First-principles data

At the DD-r2SCANH with spin-orbit coupling level, In1 K1 O2 in R-3m shows a computed energy gap of 5.04 eV.
At the r2SCAN+rVV10 level, the Mg2 Se4 Sn1(121) surface in Pnma shows an E_surf of 0.52 J m-2.
According to r2SCAN, the Pd5 S2(001) surface in C2/c (slab: large) has a r²SCAN adsorption energy of CO of -1.243 eV.
At the r2SCAN level, the Al24 Ga7 N32 Ru1(010) surface in Cm shows an E_surf of 2.25 J m-2.
At the r2SCAN level, the B1 Re1 Ti1(170) surface in Cmcm shows an E_surf of 3.56 J m-2.
According to r2SCAN, the (11-20) surface plane of stumpflite (PtSb) has an E_vac − E_F of 4.71 eV.
At the r2SCAN level, Be3 Cd4 P16 Sn8 Ti1 in I-4 shows a ΔH_f of -0.21 eV/atom.
At the PBEsol level, Al1 Re2 in I4/mmm shows a G of 150 GPa and a Young's modulus E of 381 GPa.